Simulation summary

compound & symmetry & system & method & remark & result \\
\hline
SiGe & #156 & [11̄00] axis strained uniaxially by -1.5% & PET-OMAD-S (machine-learned potential) & - & softest optical mode frequency at q = 0 (negative if unstable) 59.26 cm⁻¹ \\
rhombohedral antimony & - & - & LDA+SOC & doubtful & mean density of states in a window of roughly ±0.4 eV centred on E_F 0.182 states/eV per atom \\